Computed values

Ir2ZnSn2 (P-4c2) was studied in HSE06, intrinsic part, bands filled at 300 K, where its spin-Hall conductivity (SHC) at the HSE06 level equals 64 ħ/e S/cm and its HSE06 intrinsic SHC for a spin current polarized along its flow direction equals 60 ħ/e S/cm.
CdBeSi2P4 (I-4) was studied in DFT-r2SCAN, where its lattice thermal conductivity along [001] at 300 K obtained by solving the BTE with r2SCAN force constants equals 19.71 W m⁻¹ K⁻¹.